DFT results

formula	space group	system	theory	result
In6GaP4As3	Cm, No. 8	Ge_{As} (next to 4 In), 1 in every 9 substituted	DFT-HSE06	ΔE_sub 1.6 eV
LaY2BiTe2	C2/m, No. 12	-	DFT-PBEsol	incompressibility 63 GPa
BaMo3Te3	P6_3/m, No. 176	-	DFT-r2SCAN	density of states within about 0.4 eV of the Fermi energy 0.522 states/eV per atom
SrMg6Al2	P4/mmm, No. 123	neutral B_{i}, 72-atom cell, μi = μi(pure element)	DFT-PBEsol	E_form 1.1 eV